Q: What does ωB97M-V//ωB97X-D3(BJ) give for the gas-phase dissociative electron attachment e⁻ + Pd(OH)(dmap) → Pd(OH) + dmap⁻ (dmap: 1-dimethylamino-2-propoxo) (remark: not checked against measurements)?
A: The minimum energy thermochemically required for the reaction at 0 K is 1.17 eV.

Task: estimate the HSE06 ΔSCF on r²SCAN geometries result for a Zn atom (neighbours O at 1.90, 1.95, 2.01, 2.24 and 2.33 Å; nearest metal Ga at 2.83 Å) in amorphous multicomponent oxide with In, Ga and Zn cations in a mole ratio of 1:4:1 (defect-free, quenched sample 8) (remark: not checked against measurements; a learned potential made the glass).
Answer: Zn 2p core-level shift (CLS) from the mean Zn binding energy in the pristine film -0.48 eV

Q: What does PBEsol on HSE06 geometries give for the C_Al-Si_Al associate in α-Al2O3 (space group R-3c, no. 167) (charge -1, spin 1/2, about C1 symmetry, nucleus: Al with 6 O at 1.83 to 2.10 Å, 3.13 Å from the atom with the most spin)?
A: The ²⁷Al CQ is 4.83 MHz and the spin density integrated over the atom's Voronoi cell is 0.006 electrons.

Task: estimate the HSE result for the C_B-V_B associate in hexagonal BN (at the measured lattice, charge 0, spin 1, about Cs symmetry, nucleus: N with 1 C at 1.30 Å and 1 B at 1.45 Å, 2.77 Å from the atom with the most spin) (remark: not fully relaxed).
Answer: integrated p spin density inside the atomic PAW sphere 0.157 electrons